Compound, Theory, Conduction band offset of the second layer with respect to the first layer [eV], Valence band offset of the first layer with respect to the second layer [eV], Calculated energy gap of the first layer [eV], Calculated energy gap of the second layer [eV]
In0.1875Ga0.8125As/Al0.875Ga0.125As0.1875P0.8125 on GaAs(001), HSE06 with spin–orbit coupling, -0.0298, 0.839, 1.03, 1.84